Calculations on C2SiZr [P63mc] with r2SCAN yield a calculated band gap of 1.14 eV.

Measurements on LaAlO3 (perovskite) find a band gap of 5.6 eV (d-state bandgap). Calculations on cubic perovskite lanthanum aluminium oxide with GW (G₀W₀@PBE) yield a calculated band gap of 4.62 eV.

With AM05, we obtain for TaTiNb2Cu4 [P4mm] a calculated band gap of 0.00 eV.

Calculations on strontium zirconium trioxide [Cmcm] (-2.25% (001) biaxial strain) with PBE0@PBE yield a calculated band gap of 6.05 eV.